| crystal | space group | case | method | result |
|---|---|---|---|---|
| tetragonal Mn3Co(112) slab | P4/mmm, tetragonal | - | DFT (r2SCAN) | surface energy 2.1 J/m2 |
| RuSi2O6 | P21 | - | DFT (r2SCAN) | formation energy -2.3 eV per atom |
| triclinic Mg2WO5 | P-1, triclinic | no spin | r²SCAN+U | volume 11 Å3/atom |
| monoclinic SrTeF6 | P2_1/c, monoclinic | - | DFT (r2SCAN) | magnetization M 0.0 μ_B/atom |
| tetragonal Mn4CoGe | P4_2/mmc, tetragonal | - | DFT (r2SCAN) | G-modulus 51 GPa; Young modulus 131 GPa |
| orthorhombic Ti2P(101) slab | Pnma, orthorhombic | - | DFT (r2SCAN) | electron work function 4.0 eV |
| monoclinic Ga5TiO4 | C2/m, monoclinic | - | DFT (r2SCAN) | volume 14 Å3/atom |
| monoclinic CsFeSe2(20-1) slab | C2/m, monoclinic | - | r²SCAN+rVV10 | ionization energy 4.3 eV |
| BiSbF | P1 | - | r²SCAN+rVV10 | density ρ 7.98 g cm⁻³; ΔE vs. competing phases 52 meV atom⁻¹; cohesive energy per atom 3.22 eV per atom; density of states at the Fermi level 0.13 per eV per atom |
| monoclinic LiCuFeNbO5 | C2, monoclinic | - | hybrid DFT (HSE06) | theoretical band-gap energy 2.0 eV |
| trigonal MgInN | P-3m1, trigonal | - | DFT (r2SCAN) | formation energy -0.4 eV per atom |
| SrTiO2(TeO3) | P21/c | - | DFT (r2SCAN) | formation energy -2.5 eV per atom |